r2SCANh run on Nb12Ga3BO36 (Cm, no. 8) finished: net spin moment = 0.00 μ_B/atom
r2SCAN meta-GGA run on TlCa6Li2 (Fmmm, no. 69) finished: net spin moment = 0.00 μ_B/atom
HSEsol run on Al2CaO4 (P2_1/c, no. 14) finished: net spin moment = 0.00 μ_B/atom
r2SCAN meta-GGA run on AgYSrSe3 (Cmcm, no. 63) finished: net spin moment = 0.00 μ_B/atom
HSEsol run on V2CaO6 (C2/m, no. 12) finished: net spin moment = 0.00 μ_B/atom
r2SCAN meta-GGA run on Cd3SeS2 (Fdd2) finished: net spin moment = 0.00 μ_B/atom
r2SCAN+U run on Mn4Sr7O15 (P2_1/c, no. 14) finished: net spin moment = 0.00 μ_B/atom
r2SCAN meta-GGA run on GaZnNi2 (Fm-3m, no. 225) finished: net spin moment = 0.00 μ_B/atom